Computed values

Calculations on the etch step *GeF2 + *O + HF(g) + H2O(g) → *GeF2-F + *O-H + H2O(g) (HF splitting its H-F bond over GeF2 and O, with H2O as the proton's relay) on fluorinated r-GeO₂(110) with 5.6 terminal F and 5.6 μ-F per nm² (r(Ge–O) 1.84, 1.84, 1.86 and 1.86 Å, r(Ge–F) 1.92 and 1.92 Å in the initial state, 1.07 nm² cell) with r²SCAN+rVV10 (remark: other bonds change too; sensitive to the slab's thickness; the saddle covers only part of the step; charges from the smooth valence density) yield a Bader charge of the reacting Ge atom at the transition state of 2.58 e and a Bader charge of the reacting F atom at the transition state of -0.72 e.